First-principles data

r2SCAN ΔSCF on r2SCAN+rVV10 geometries run on clean Co(0001), Ru atom (in C8H10O2Ru; bonded to 6 C, and to 2 Co of the surface) of the adsorbed product of the step Ru(dmbd)(CO)3 → Ru(dmbd)(CO)2* + CO* (dmbd = 2,3-dimethylbutadiene), coverage 1.19 per nm² (remark: not checked against measurements; the product may have lower forms; less sure for a transition metal in a compound) finished: core-level Ru 3d5/2 binding-energy shift (relative to Ru bonded to 7 C in gaseous Ru(dmbd)(CO)3, after adding the adsorbate-free surface's work function) = -2.36 eV, initial-state part of the Ru 3d5/2 shift (relative to Ru bonded to 7 C in gaseous Ru(dmbd)(CO)3, after adding the adsorbate-free surface's work function) = 0.19 eV, final-state (screening) part of the Ru 3d5/2 shift (relative to Ru bonded to 7 C in gaseous Ru(dmbd)(CO)3, after adding the adsorbate-free surface's work function) = -2.55 eV
transition-state theory on HSE06-D3(BJ)//r2SCAN+rVV10 run on amorphous SiO₂ with 4.1 OH/nm², reaction O-H* + HfCpCl3 → O-Hf(C5H5)Cl2* + HCl (HfCpCl3 = trichloro(cyclopentadienyl)hafnium) at a full inhibitor layer of bis(dimethylamino)dimethylsilane (bound by SiMe2(NMe2)2 + H* → SiC4H12N* + C2H7N; 2.1 per nm²), less one molecule per cell,, 1.45 nm² cell, gas at 10 Pa (remark: not checked against measurements; one patch of a glass that a learned potential made; the reference layer relaxed to a lower form; the slab has a lower form; with estimated vibrations) finished: Arrhenius activation energy of the reaction from the adsorbed state at 250 °C = 0.60 eV, log10(k/s⁻¹) from the adsorbed state at 250 °C = 6.8, log10 kr (reverse reaction, kr in s⁻¹) at 250 °C = 8.2, Ea,des of the gaseous product at 250 °C (Arrhenius) = 0.25 eV, log10 k in s⁻¹ for the product desorption step at 250 °C = 12.1, log10 of the reaction probability at 250 °C = -3.9